formula & space group & case & functional & remark & minimum Xe ion energy to give the threshold recoil (for any lasting damage) [eV] & minimum electron energy to give the threshold recoil (for any lasting damage) [keV] \\
\hline
AlN & P63mc & nitrogen recoil atom, wurtzite structure, bonded to 4 Al, 192-atom cell at 0 K, kicked about 3° off [0001], 69° from pointing at a bonded neighbour, on a line that passes 0.2 Å from the Al atom 3.1 Å ahead & r²SCAN molecular dynamics & not checked against measurements; from the kinematics of one head-on collision with a free atom & 203 & 339 \\